First-principles data

| crystal | symmetry | method | ΔEf [eV atom⁻¹] |
|---|---|---|---|
| BaNd2Ti3O10 | Cmcm | r²SCAN | -3.53 |
| Sc2WMoC3 | Cm | r²SCAN | -0.52 |